According to r²SCAN+rVV10, the (001) surface of Ca2GeO4 (Imma) (remark: about 1.3 eV less on a face of like energy) has a semilocal electron affinity χ = E_vac − E_C of 2.46 eV and a semilocal ionisation potential IP = E_vac − E_V of 6.26 eV.

At the the study of a defect (r²SCAN, against HSE06's band edges) level, Cdᵢ in Y₃BiO₆ (#148) shows a ΔE_f of the interstitial (E_F at mid-gap, μ of the pure element) of 2.80 eV.

According to r²SCAN+rVV10, GeTe2 (P21/c) has a computed difference between the minimum direct gap and the fundamental band gap of the freestanding monolayer of 0.00 eV, a monolayer ionization potential of 5.26 eV, a ΔE_vac across an isolated layer of 0.00 eV, a computed bulk-to-monolayer band-gap widening of 0.43 eV and an areal magnetization of an isolated monolayer of 0 μB per nm².

According to RPBE, the (010) face of AgCuGeSe₃ (#9) has a DFT-RPBE adsorption energy E_ads of H of 0.10 eV.

At the r²SCAN+U level, Naᵢ in La₁₈Ni₁₂O₄₁ (#8) (remark: may include the filling of a band) shows an E_bind (single Na interstitial) of -0.82 eV and a single-Na insertion potential of -0.82 V.

According to G0W0@r²SCAN, Al3BC3 (P63/mmc) has a bandgap calculated with G0W0 of 3.07 eV.

At the DFT-HSE06 level, Ca5Zr3F22 (P21212) shows a computed E_gap of 7.78 eV.

According to r²SCANh, RhAs₂ (#14) has a ΔH_f of -0.64 eV/atom.

According to DFT-r2SCAN, Fᵢ in Ti₃ZnN (#63) has an E_bind (single F interstitial) of 2.88 eV, a ΔV_rel(F_i) of 7.3 Å³ and a change in the cell's net magnetic moment due to a single fluorine interstitial of 0.00 Bohr magnetons.

According to DFT-r2SCAN, the (110) face of Ba₃NbO₆ (#1) (remark: may be polar) has a surface formation energy of 0.59 J/m2.

At the DFT-r2SCAN level, Sc₂Nb₃Si₃ (#38) shows a shear modulus μ of 92 GPa and a Young's modulus of 229 GPa.

According to DFT-HSE06, BaSrNdSbO6 (F-43m) (remark: 4f levels left out) has a computed E_g^dir of 5.38 eV and a computed band gap including spin-orbit coupling of 5.38 eV.